{"compound": "InGaAl₃P₅", "space_group": "R3m, rhombohedral", "system": "(112̄0) facet, d_slab = 5.9 Å", "method": "LAK", "ionization potential [eV]": 5.8}
{"compound": "NiGeO3", "space_group": "R-3", "system": "(0001) surface, 9.1 Å film", "method": "vdW-DF-cx", "ionization potential [eV]": 5.0}
{"compound": "In₂GaP₂As", "space_group": "Cm, monoclinic", "system": "(010) facet, d_slab = 8.2 Å", "method": "r2SCAN", "ionization potential [eV]": 5.3}
{"compound": "ZrSn₂Se₆", "space_group": "P3̄1m, trigonal", "system": "ultrathin sheet, 2-layer-thick film", "method": "rVV10", "remark": "doubtful: the cells may differ in a second way, such as a distortion that only some of them made, so their differences needn't come from the stated change", "ionization potential [eV]": 6.1}
{"compound": "Ba₂SrIn₂As₄", "space_group": "C2/m, monoclinic", "system": "(010) facet, d_slab = 6.5 Å", "method": "LDA", "ionization potential [eV]": 3.2}
{"compound": "InGaAsSb", "space_group": "P222₁, orthorhombic", "system": "(110) facet, d_slab = 4.3 Å", "method": "HSE06", "ionization potential [eV]": 5.4}
{"compound": "CsReF₆", "space_group": "R3̄, rhombohedral", "system": "(112̄0) facet, d_slab = 4.0 Å", "method": "HISS", "ionization potential [eV]": 8.2}
{"compound": "W₃S₄Te₂", "space_group": "Cm, monoclinic", "system": "ultrathin sheet, 1-layer", "method": "HSE06+D3(BJ)", "remark": "doubtful", "ionization potential [eV]": 5.0}
{"compound": "MgCd₂STe₂", "space_group": "Imm2, orthorhombic", "system": "(010) facet, d_slab = 13.2 Å", "method": "r2SCAN", "ionization potential [eV]": 5.8}
{"compound": "ordered Hf₀.₅Ti₀.₅S₂", "space_group": "P2₁, monoclinic", "system": "(100) facet, d_slab = 11.6 Å", "method": "PBEsol", "ionization potential [eV]": 6.0}
{"compound": "indium(III) telluride (In₂Te₃)", "space_group": "P1, triclinic", "system": "ultrathin sheet, 2-layer-thick film", "method": "LDA", "remark": "doubtful", "ionization potential [eV]": 5.5}
{"compound": "titanium monosulfide (TiS)", "space_group": "I4₁md, tetragonal", "system": "(100) facet, d_slab = 11.2 Å", "method": "HISS", "ionization potential [eV]": 4.5}
{"compound": "Mg₂Cd₃S₂Se₃", "space_group": "Cm, monoclinic", "system": "(010) facet, d_slab = 8.4 Å", "method": "r2SCAN", "ionization potential [eV]": 6.3}
{"compound": "gallium vanadate (GaVO₄)", "space_group": "C2/m, monoclinic", "system": "(001) facet, d_slab = 12.4 Å", "method": "r²SCAN+D3(BJ)-ATM", "ionization potential [eV]": 7.2}
{"compound": "ZrI2", "system": "Br substituting for I (site 1 of 2) in a sheet, 1 in 24", "method": "PBEsol", "ionization potential [eV]": 4.1}
{"compound": "MnBiS₂Br", "space_group": "C2/m, monoclinic", "system": "(100) facet, d_slab = 18.7 Å", "method": "HISS", "remark": "not the ground state", "ionization potential [eV]": 5.4}
{"compound": "Hf2ZrTiSe8", "space_group": "P2/m", "system": "sheet, 2 layers", "method": "HISS+SOC", "ionization potential [eV]": 6.0}
{"compound": "RbBi₂Br₇", "space_group": "P1̄, triclinic", "system": "(010) facet, d_slab = 9.1 Å", "method": "vdW-DF3-opt1", "ionization potential [eV]": 7.0}
{"compound": "SrMg2O3", "space_group": "Immm", "system": "(010) surface, 4.1 Å film", "method": "PBEsol", "ionization potential [eV]": 5.0}
{"compound": "ScGeTaO₆", "space_group": "P4₂nm, tetragonal", "system": "(100) facet, d_slab = 7.0 Å", "method": "PBEsol", "ionization potential [eV]": 7.6}
{"compound": "Zn₂SiF₈", "space_group": "C2/m, monoclinic", "system": "(100) facet, d_slab = 8.7 Å", "method": "vdW-DF-cx", "ionization potential [eV]": 8.4}
{"compound": "SrCa₂Te₃", "space_group": "Immm, orthorhombic", "system": "(010) facet, d_slab = 12.8 Å", "method": "PBEsol", "ionization potential [eV]": 4.6}
{"compound": "ordered Sn₀.₇₅Ge₀.₂₅Se", "space_group": "P2/c, monoclinic", "system": "(010) facet, d_slab = 16.6 Å", "method": "r2SCAN", "ionization potential [eV]": 4.5}
{"compound": "In₂Ga₄As₃Sb₃", "space_group": "P31m, trigonal", "system": "(101̄0) facet, d_slab = 12.7 Å", "method": "HSE06", "ionization potential [eV]": 5.0}
{"compound": "RbAu₂PSe₄", "space_group": "I222, orthorhombic", "system": "(010) facet, d_slab = 16.0 Å", "method": "PBEsol", "ionization potential [eV]": 4.8}
{"compound": "Zn₄SSe₂Te", "space_group": "R3m, rhombohedral", "system": "(112̄0) facet, d_slab = 6.0 Å", "method": "r²SCAN+D3(BJ)", "ionization potential [eV]": 5.8}
{"compound": "MgHg4Te5", "space_group": "R3m", "system": "(010) surface, 4.6 Å film", "method": "HISS", "ionization potential [eV]": 5.8}
{"compound": "BeZn2S3", "space_group": "Imm2", "system": "(010) surface, 16.5 Å film", "method": "r²SCAN+D3(BJ)-ATM", "ionization potential [eV]": 6.2}
{"compound": "potassium bismuth sulfide (KBiS₂)", "space_group": "P3̄m1, trigonal", "system": "(112̄0) facet, d_slab = 8.1 Å", "method": "LAK", "ionization potential [eV]": 4.7}
{"compound": "CsRb4I5", "space_group": "Immm", "system": "(100) surface, 7.8 Å film", "method": "HISS+SOC", "ionization potential [eV]": 5.7}
{"compound": "ordered InP₀.₅Sb₀.₅", "space_group": "C2, monoclinic", "system": "(100) facet, d_slab = 10.9 Å", "method": "r2SCAN", "ionization potential [eV]": 5.0}
{"compound": "monoclinic scandium oxyfluoride", "space_group": "P2₁/c, monoclinic", "system": "(010) facet, d_slab = 7.7 Å", "method": "HSE06", "ionization potential [eV]": 4.7}